MACE-MPA-0 (machine-learned potential) predicts that Cs3SO4H (P-43m, cubic) (remark: without LO-TO splitting) has a highest zone-center phonon frequency of 997 cm-1.

GGA-PBEsol gives the silver mercury tin sulfide Ag2HgSnS4 (I-42m, tetragonal) (uniaxial strain ∥ [001]: +1%) (remark: without LO-TO splitting) a highest zone-center phonon frequency of 327 cm-1.